DFT results

Task: estimate the r²SCAN+U result for tetragonal Li2NiHfO4 (lithium nickel hafnium oxide) in No. 91.
Answer: total magnetic moment per atom 0.00 μB per atom

Q: What does r²SCAN+rVV10 give for monoclinic KCuSi10O21 in No. 13?
A: The total magnetic moment per atom is 0.00 μB per atom.

Q: What does DFT-r2SCAN give for monoclinic YAl2BO6 in No. 14?
A: The total magnetic moment per atom is 0.00 μB per atom.

Task: estimate the DFT-r2SCAN result for Fe2P-type zirconium dioxide.
Answer: total magnetic moment per atom 0.00 μB per atom

Q: What does DFT-r2SCAN give for cubic ZnBeO2 (zinc beryllium oxide) in No. 230?
A: The total magnetic moment per atom is 0.00 μB per atom.

Q: What does DFT-r2SCAN give for orthorhombic Li4Ba6Sr6Ag2Sc6Hf3O24Te6 in No. 71?
A: The total magnetic moment per atom is 0.00 μB per atom.

Q: What does r²SCAN+U+rVV10 give for triclinic Na2Co5O10 (sodium cobalt oxide) in No. 2?
A: The total magnetic moment per atom is 0.00 μB per atom.

Task: estimate the r²SCAN+rVV10 result for tetragonal Pr3RhTe4 (praseodymium rhodium telluride) in No. 122 (remark: 4f moments left out).
Answer: total magnetic moment per atom 0.00 μB per atom